{"formula": "ZrSnS₂Te₂", "sg": "Pm", "xc": "SOGGA", "remark": "doubtful: it includes the strain energy of another functional's geometry", "formation enthalpy [eV/atom]": -0.69}
{"formula": "TaPd₂", "sg": "Immm", "case": "(100) surface, 5.7 Å film", "xc": "r2SCAN meta-GGA", "surface energy per unit area [J m⁻²]": 2.40}
{"formula": "Ti3CuZn2", "sg": "P4/mmm", "case": "(110) surface, 5.9 Å film", "xc": "DFT (PBEsol)", "surface energy per unit area [J m⁻²]": 1.91}
{"formula": "Sr₃AsClBr₂", "sg": "P4/mmm", "case": "Se atom occupying a Br lattice site (SeBr), 1 in 8", "xc": "r2SCAN meta-GGA", "substitutional energy [eV]": 1.75}
{"formula": "Ba₄Ti₃O₁₀", "sg": "Fmm2", "xc": "r2SCAN meta-GGA", "lattice parameter a [angstrom]": 5.700, "b [angstrom]": 29.17, "cell length c [angstrom]": 5.721}
{"formula": "GeSe", "sg": "Cm", "case": "neutral Ge vacancy (VGe) (3-fold site), 30-atom cell", "xc": "LC-ωPBE", "theoretical occupied-unoccupied gap [eV]": 4.221}
{"formula": "Sr₂CaAu₂", "sg": "P4/mbm", "case": "Sc atom occupying a Ca lattice site (ScCa), 1 in 6", "xc": "DFT-LDA", "electronic density of states near the Fermi level (within about 0.4 eV) [states/eV per atom]": 0.633}
{"formula": "ScIn₂Al₃N₆", "sg": "Cm", "case": "neutral Al antisite on the In site (AlIn) (site 1 of 2), 36-atom cell", "xc": "RS-DDH", "theoretical largest gap near EF [eV]": 3.185, "theoretical occupied-unoccupied gap [eV]": 3.185}
{"formula": "B-V₂O₅", "case": "Pt atom occupying a vanadium lattice site (Pt_V), 25% Pt", "xc": "optB88-vdW", "remark": "doubtful: the moment doesn't fit the electron count, so bands are partly filled on this k-mesh", "total spin moment per cell [Bohr magnetons]": 0.792, "maximum spin magnetic moment on a single atom [Bohr magnetons]": 0.228}
{"formula": "In₅AsSb₄", "sg": "I-4", "xc": "WC", "remark": "doubtful: it includes the strain energy of another functional's geometry", "formation enthalpy [eV/atom]": -0.10}
{"formula": "TeS2", "sg": "C2", "case": "sheet, 1 layer", "xc": "sX-LDA", "theoretical electronic band gap [eV]": 2.21}
{"formula": "W5CrN6", "sg": "P3m1", "case": "neutral W vacancy (site 5 of 5), 48-atom cell", "xc": "HISS", "maximum spin magnetic moment on a single atom [Bohr magnetons]": 2.225}
{"formula": "La2SiO5", "sg": "P21/c", "case": "Bi substituting for Si, 1 in 4", "xc": "r2SCAN meta-GGA", "substitutional energy [eV]": 8.36}
{"formula": "InGaS₂Se", "sg": "Cmc2₁", "case": "2D sheet, 1 layer", "xc": "DFT-LDA", "electron affinity (EA) [eV]": 4.83}
{"formula": "perovskite LuGaO3", "sg": "Pnma", "case": "(001) surface, 10.3 Å film", "xc": "r²SCAN+rVV10", "ionization potential (IP) [eV]": 6.52}
{"formula": "PdCu₃", "sg": "P6₃/mmc", "xc": "DFT (PBEsol)", "electronic density of states near the Fermi level (within about 0.4 eV) [states/eV per atom]": 0.355}
{"formula": "BaPt₃Cu₂", "sg": "P6/mmm", "xc": "optB88-vdW", "electronic density of states near the Fermi level (within about 0.4 eV) [states/eV per atom]": 0.534}
{"formula": "Ag₅Se", "sg": "P-62m", "case": "(10-10) surface, 13.1 Å film", "xc": "AM05", "vacuum work function [eV]": 4.83}
{"formula": "TiMo₅Al₂", "sg": "P-4m2", "case": "Zn atom occupying an Al lattice site (ZnAl), 12.5% Zn", "xc": "DFT (PBEsol)", "electronic density of states near the Fermi level (within about 0.4 eV) [states/eV per atom]": 0.714}
{"formula": "AgHS", "sg": "Aem2", "case": "2D sheet, 4 layers", "xc": "rev-vdW-DF2", "ionization potential (IP) [eV]": 5.25}
{"formula": "SrWO4", "sg": "C2/c", "case": "Cd substituting for W, 1 in 4", "xc": "DD-r²SCANH", "remark": "doubtful", "theoretical largest gap near EF [eV]": 4.468}
{"formula": "tetragonal PbTiO₃", "sg": "P4mm", "case": "Pt atom occupying a Pb lattice site (PtPb), 1 in 6", "xc": "optB88-vdW", "theoretical largest gap near EF [eV]": 2.032, "theoretical occupied-unoccupied gap [eV]": 2.032}
{"formula": "MgGeF4", "sg": "P1", "case": "sheet, 1 layer", "xc": "r²SCAN+rVV10", "electron affinity (EA) [eV]": 1.45}
{"formula": "Zr₃GeN₂", "sg": "P6₃/mmc", "case": "neutral Ge vacancy (VGe), 36-atom cell", "xc": "r2SCAN meta-GGA", "electronic density of states near the Fermi level (within about 0.4 eV) [states/eV per atom]": 0.376}
{"formula": "tetragonal SiS2", "sg": "I-42d", "case": "Ir substituting for Si, 1 in 8", "xc": "HSE06 hybrid DFT", "remark": "doubtful: the run may have ended in a false, metastable or unconverged electronic or spin state", "theoretical occupied-unoccupied gap [eV]": 0.000}
{"formula": "BaPt2Zn4", "sg": "P42/mnm", "case": "Au substituting for Pt, 1 in 8", "xc": "HSE06 hybrid DFT", "electronic density of states near the Fermi level (within about 0.4 eV) [states/eV per atom]": 0.254}
{"formula": "Mg2ZrO4", "sg": "C2/m", "case": "(010) surface, 6.6 Å film", "xc": "r²SCAN+rVV10", "ionization potential (IP) [eV]": 5.45}
{"formula": "Bi₂O₂Se", "sg": "I4/mmm", "case": "Cd atom occupying a Bi lattice site (CdBi), 1 in 10", "xc": "rev-vdW-DF2", "remark": "doubtful: a missing or small moment may come from starting with too little spin, or none", "total spin moment per cell [Bohr magnetons]": 0.001, "maximum spin magnetic moment on a single atom [Bohr magnetons]": 0.000}
{"formula": "monazite-type SrSeO₄", "case": "(001) surface, 6.9 Å film", "xc": "HSE12s", "electron affinity (EA) [eV]": 2.77}
{"formula": "Pt₃Ni", "sg": "Pmmm", "case": "Co atom occupying a Ni lattice site (CoNi), 1 in 8", "xc": "DFT (PBEsol)", "substitutional energy [eV]": -0.02}
{"formula": "Rh5Cu", "sg": "C2/m", "xc": "DFT (PBEsol)", "remark": "without LO-TO splitting", "highest optical phonon frequency at Γ [1/cm]": 238}
{"formula": "AgCu₇", "sg": "P4/mmm", "case": "(110) surface, 5.5 Å film", "xc": "HSE06 hybrid DFT", "vacuum work function [eV]": 4.29}